Computed values

We ran PBE0-D3(BJ) on the gas-phase reaction SiH3(NHEt) → SiH3 + NHEt and found that its Si-N distance to the leaving ligand in the reactant is 1.715 Å, its total Wiberg-Mayer bond order to the leaving ligand is 0.91, its relaxed force constant of the bond that breaks is 406 N/m, its Bader charge on the leaving ligand in the reactant is -0.77 e and its electronic dissociation energy to unrelaxed fragments is 408 kJ/mol.
When the gas-phase reaction SiMe3(NEt2) → SiMe3 + NEt2 is calculated with PBE0-D3(BJ), the Si-N distance to the leaving ligand in the reactant is 1.729 Å, the total Wiberg-Mayer bond order to the leaving ligand is 0.85, the relaxed force constant of the bond that breaks is 401 N/m, the Bader charge on the leaving ligand in the reactant is -0.79 e and the electronic dissociation energy to unrelaxed fragments is 400 kJ/mol.